[PW6B95-D3(BJ)//ωB97X-D3(BJ)] gas-phase protolysis Ru(C2H5)Cp(CO)2 + PH3 → Ru(PH2)Cp(CO)2 + C2H6 (remark: the same calculation in ωB97M-V missed its lab check on transition metals' reaction enthalpies): reaction enthalpy at 298 K = -97.0 kJ/mol
[r2SCAN-D4//ωB97X-D3(BJ)] vapor-phase conversion of Sc(CH3)2Br and Al(CH3)3 into Sc(CH3)3 and Al(CH3)2Br by exchange of ligands (remark: not checked against measurements): reaction enthalpy at 298 K = 71.6 kJ/mol
[PW6B95-D3(BJ)//ωB97X-D3(BJ)] homogeneous gas reaction of RuCl4 with N2O yielding RuOCl4 and N2 by transfer of an oxygen atom (remark: the same calculation in ωB97M-V missed its lab check on transition metals' reaction enthalpies; a ground state's spin is unsure): reaction enthalpy at 298 K = -107.5 kJ/mol
[PBE0-D3(BJ)//ωB97X-D3(BJ)] the gas-phase protolysis Ti(CH3CH(CH3)O)4 + N2H4 → Ti(CH3CH(CH3)O)3(NH2NH) + CH3CH(CH3)OH (remark: the same calculation in ωB97M-V missed its lab check on transition metals' reaction enthalpies): reaction enthalpy at 298 K = 45.1 kJ/mol
[PBE0-D3(BJ)//ωB97X-D3(BJ)] the gas-phase protolysis Nb(NH2)2F3 + NH3 → Nb(NH2)3F2 + HF (remark: the same calculation in ωB97M-V missed its lab check on transition metals' reaction enthalpies): reaction enthalpy at 298 K = 83.0 kJ/mol
[PBE0-D3(BJ)//ωB97X-D3(BJ)] the gas-phase reaction MoOCl4 + SiH3OSiOSiH3 → MoO(SiCl(OSiH3)2)Cl3, second reactant: a molecular model of a twofold Si, which is a silylene; surface modeled: silica (remark: not checked against measurements): reaction enthalpy at 298 K = -228.5 kJ/mol
[PBE0-D3(BJ)//ωB97X-D3(BJ)] the gas-phase protolysis TaH2Br3 + H2 → TaH3Br2 + HBr (remark: the same calculation in ωB97M-V missed its lab check on transition metals' reaction enthalpies): reaction enthalpy at 298 K = 144.2 kJ/mol
[r2SCAN-D4//ωB97X-D3(BJ)] gas-phase proton-transfer reaction Ti(OH)Cl3 + H2O → Ti(OH)2Cl2 + HCl (remark: the same calculation in ωB97M-V missed its lab check on transition metals' reaction enthalpies): reaction enthalpy at 298 K = 14.4 kJ/mol
[ωB97M-V//ωB97X-D3(BJ)] gas-phase ligand exchange Ti(CH3)CpCl2 + Al(CH3)3 → Ti(CH3)2CpCl + Al(CH3)2Cl (remark: not checked against measurements): reaction enthalpy at 298 K = 10.1 kJ/mol, Gibbs energy of reaction at 100 °C and 1 bar = 6.1 kJ/mol, Gibbs energy of reaction at 200 °C and 1 bar = 4.6 kJ/mol, Gibbs energy of reaction at 300 °C and 1 bar = 3.0 kJ/mol, Gibbs energy of reaction at 400 °C and 1 bar = 1.4 kJ/mol
[ωB97M-V//ωB97X-D3(BJ) (ωB97X-V for some structures)] formation of Ni(CH2CHCH2)(N(CH3)2) and SiH3CH2CHCH2 from Ni(CH2CHCH2)2 and SiH3N(CH3)2 by gas-phase ligand exchange (remark: not checked against measurements): reaction enthalpy at 298 K = 117.9 kJ/mol, Gibbs energy of reaction at 100 °C and 1 bar = 106.7 kJ/mol, Gibbs energy of reaction at 200 °C and 1 bar = 104.4 kJ/mol, Gibbs energy of reaction at 300 °C and 1 bar = 102.2 kJ/mol, Gibbs energy of reaction at 400 °C and 1 bar = 100.1 kJ/mol
[r2SCAN-D4//ωB97X-D3(BJ)] protonolysis channel of the gas-phase IrCl(CO)3 + CH3CH(CH3)OH reaction leading to Ir(CH3CH(CH3)O)(CO)3 + HCl (remark: the same calculation in ωB97M-V missed its lab check on transition metals' reaction enthalpies): reaction enthalpy at 298 K = 76.3 kJ/mol
[PBE0-D3(BJ)//ωB97X-D3(BJ)] the gas-phase ligand exchange Cu(dmap)2 + SiH2I2 → Cu(dmap)I + SiH2IOCH(CH2N(CH3)2)(CH3), dmap: 1-dimethylamino-2-propoxide (remark: not checked against measurements): reaction enthalpy at 298 K = -72.0 kJ/mol
[PW6B95-D3(BJ)//ωB97X-D3(BJ)] gas-phase ligand exchange Ni(acac)2 + Si2H6 → NiH(acac) + CH3C(O)CHC(CH3)OSiH2SiH3, acac: acetylacetonate (remark: not checked against measurements; a ground state's spin is unsure): reaction enthalpy at 298 K = 136.0 kJ/mol
[ωB97M-V//ωB97X-D3(BJ)] CoCl2 + SiCl2 → Co(SiCl3)Cl (insertion, gas phase) (remark: this method missed its lab check on transition metals' reaction enthalpies; a ground state's spin is unsure): reaction enthalpy at 298 K = -86.9 kJ/mol, Gibbs energy of reaction at 100 °C and 1 bar = -29.5 kJ/mol, Gibbs energy of reaction at 200 °C and 1 bar = -13.4 kJ/mol, Gibbs energy of reaction at 300 °C and 1 bar = 2.6 kJ/mol, Gibbs energy of reaction at 400 °C and 1 bar = 18.5 kJ/mol
[ωB97M-V//ωB97X-D3(BJ)] gas-phase proton-transfer reaction TaBr5 + PH3 → Ta(PH2)Br4 + HBr (remark: this method missed its lab check on transition metals' reaction enthalpies): reaction enthalpy at 298 K = 78.0 kJ/mol, Gibbs energy of reaction at 100 °C and 1 bar = 75.7 kJ/mol, Gibbs energy of reaction at 200 °C and 1 bar = 74.7 kJ/mol, Gibbs energy of reaction at 300 °C and 1 bar = 73.5 kJ/mol, Gibbs energy of reaction at 400 °C and 1 bar = 72.2 kJ/mol
[PW6B95-D3(BJ)//ωB97X-D3(BJ)] gas-phase proton-transfer reaction CoCl2 + H2O2 → Co(OOH)Cl + HCl (remark: the same calculation in ωB97M-V missed its lab check on transition metals' reaction enthalpies): reaction enthalpy at 298 K = 49.1 kJ/mol